Calculated properties

We ran r²SCAN on cubic perovskite calcium manganite (pressurized to 5 GPa) and found that its volume is 10.1 Å^3/atom.